First-principles data

According to r2SCAN+rVV10, amorphous Sb40Ge8Se52 (remark: a learned potential made the glass) has a material density of 5.182 g/cm3, a Young's modulus of elasticity of 21.0 GPa, a ⟨CN⟩ of 2.66, a bond length averaged over all bonds of 2.634 angstrom and a ΔEf of -0.138 eV atom⁻¹.
At the r2SCAN with HSE06's shift level, (Ga2O3)0.351(ZnO)0.649 glass (remark: a learned potential made the glass) shows an index of refraction at 633 nm of 1.926.
At the r2SCAN with HSE06's shift level, (TiO2)0.88(HfO2)0.12 glass (remark: a learned potential made the glass) shows a calculated Tauc bandgap Eg of 4.06 eV and an index of refraction at 633 nm of 2.395.
According to r2SCAN+rVV10, amorphous Ga29Sb18Se29S24 (remark: a learned potential made the glass) has a material density of 4.606 g/cm3, a Young's modulus of elasticity of 36.8 GPa, a ⟨CN⟩ of 3.10, a bond length averaged over all bonds of 2.476 angstrom and a ΔEf of -0.467 eV atom⁻¹.